Computed values

Q: What does PBE give for CsPa2Sc2As5 (space group R-3m)?
A: The V/N is 26.1 Å³/atom.

Task: estimate the r2SCAN+rVV10 result for H4Hg2Zr3 (space group I4/mmm).
Answer: V/N 13.1 Å³/atom

Task: estimate the r2SCAN+rVV10 result for Br2Cs2I2Yb (space group I4/mmm).
Answer: calculated smallest direct band-gap energy Eg,dir 0.77 eV

Task: estimate the r2SCAN+rVV10 result for CaYOF3 (space group P4/nmm).
Answer: calculated E_gap 5.31 eV

Q: What does r2SCAN give for kuramite Cu3S4Sn?
A: The V/N is 19.2 Å³/atom.

Q: What does r2SCAN give for the (0001) surface of ThAlSi2 (space group P-3m1)?
A: The Ea(H2(g) dissociative adsorption, r2SCAN) is 0.92 eV, the r2SCAN transition-state energy for H2 dissociation is 0.92 eV and the final-state energy for H2 dissociation onto adjacent sites (r2SCAN) is 0.31 eV.

Task: estimate the HSE06 result for F4Li2Pd (space group I4/m).
Answer: calculated E_gap 4.14 eV

Task: estimate the r2SCAN result for the (021) IrLaSi2 surface (space group Cmcm).
Answer: WF 2.84 eV

Q: What does DD-r2SCANH with spin-orbit coupling give for BeMoO4 (space group P3121)?
A: The offset of the lowest direct gap above the band gap computed with DD-r²SCANH is 0.00 eV.

Q: What does r2SCAN give for the (111) Ca2Ir2Si surface (space group C2/c)?
A: The surface energy is 1.19 J/m^2.

Task: estimate the DD-r2SCANH with spin-orbit coupling result for MgO9P3Tl (space group P-6c2).
Answer: calculated E_gap 6.94 eV

Task: estimate the PBE result for the (10-11) AsHgInTe surface (space group R3m).
Answer: surface energy 0.33 J/m^2

Task: estimate the r2SCAN result for Al3CuNi (space group P3m1).
Answer: mass density 4.82 g/cm³, energy relative to competing phases -10 meV/atom, cohesive energy Ec 4.32 eV per atom and Fermi-level density of states 0.19 per eV per atom

Q: What does PBEsol give for Pt on As-terminated 3-atomic-layer AlP on Si(110)?
A: The base-10 logarithm of the density of mid-gap states is 13.34 per eV and cm² and the separation work is 0.990 J/m^2.

Task: estimate the VASP (PBE, half hole) result for F–Si(O)(O)–CH2–Si–CH3 dimers (ε = +1%).
Answer: ΔEB(O 1s) -0.39 eV, Si 2p chemical shift for the left atom 3.65 eV and 2p core-level shift (CLS) of the right-hand silicon atom 0.55 eV

Q: What does r2SCAN give for H4Te3Zn3 (space group R-3c)?
A: The magnetization M is 0.00 Bohr magnetons per atom.

Task: estimate the VASP (PBE, half hole) result for a +1.5% strained surface with H3C–Si(NH)–O–Si(O)–H dimers.
Answer: ΔEB(N 1s) -1.78 eV and 2p core-level shift (CLS) of the right-hand silicon atom 1.58 eV

Q: What does r2SCAN give for GaIrSn (space group Cmce)?
A: The formation energy is -0.23 eV per atom.

Q: What does r2SCAN+rVV10 give for As2Rb3Tl (space group Ibam)?
A: The formation energy is -0.45 eV per atom.

Task: estimate the a learned potential, harmonic, on a structure that the potential relaxed and DFT didn't result for CsPd3Bi2 (space group P-3m1).
Answer: wavenumber of the lowest-lying q = 0 optical phonon computed with an ML potential (negative for an unstable mode) 52 1/cm, maximum phonon frequency at Γ from a machine-learned interatomic potential (no NAC) 187 1/cm, minimum phonon frequency over cell-doubling q-points with a machine-learned interatomic potential (negative values denote imaginary frequencies) -6 1/cm, largest imaginary phonon frequency from a machine-learning potential (given as negative, 0 if none) -6 1/cm and maximum phonon frequency (machine-learning potential) 187 1/cm

Q: What does our DFT code (PBEsol) give for Si: silicon with 1 B and 1 F added, and 3 Si removed, in charge state −1, structure 54a8fd?
A: The energy change from the start is -0.55 eV.

Q: What does r2SCAN give for Ca9O11Sr2 (space group P-1)?
A: The V/N is 14.4 Å³/atom.

Q: What does r2SCAN give for Ag3Bi5I12 (space group R3) (without spin polarization)?
A: The mass density is 5.71 g/cm³ and the cohesive energy Ec is 2.12 eV per atom.

Task: estimate the r2SCAN result for Ge2Ru5V2Zr (space group R-3m).
Answer: formation energy -0.47 eV per atom